First-principles data

Crystal & Case & Method & Remark & Result \\
\hline
a-Al$_{2}$O$_{3}$ with 7.2 surface OH sites per nm² & band of the Al-O stretch of OH bonded to Al (mixed with the motion of the slab's own bonds; bend of OH bonded to Al; the lower in wavenumber of 2 such; one mode per cell) at the reacting site before the step O-H* + HfCl4 → O-HfCl3* + HCl, 1.1 nm² cell & DFT (PBEsol) & such values missed their lab check in r2SCAN+rVV10; one small patch, and a learned potential made the glass; other bonds also changed, which the equation doesn't show; less sure, as it couples to atoms that were held & harmonic wavenumber 771 cm-1 \\
SiO$_{2}$(101) (α-cristobalite, single SiOH: 4.9 nm⁻²) & C atom (in a molecule with no bond to the surface; bonded to 3 H and N; one of 4 alike) of intact adsorbed SiMe2(NMe2)2, coverage 0.61 per nm² & HSE06 ΔSCF on r²SCAN+rVV10 geometries & not checked against measurements & core-level C 1s binding-energy shift (relative to C bonded to 3 H and N in gaseous SiMe2(NMe2)2) 0.08 eV \\
HfO$_{2}$($\bar{1}$11) (monoclinic, hydroxylated, 2.3 terminal OH nm⁻² + 2.3 bridging OH nm⁻²) & C atom (in C3H8HfN; bonded to 3 H and N) of the adsorbed product of the step O-H* + (O)2Hf(NEtMe)2* → (O)3Hf(NEtMe)* + HNEtMe (earlier: Hf(NEtMe)4 binds at O-H and loses NEtMe as HNEtMe, then the grafted group loses NEtMe as HNEtMe to another O-H), coverage 0.76 per nm² & PBEsol ΔSCF on r²SCAN+rVV10 geometries & not checked against measurements; the product may have lower forms & core-level C 1s binding-energy shift (relative to C bonded to 3 H and N in gaseous Hf(NEtMe)4, a mean over 4 such atoms) -0.05 eV \\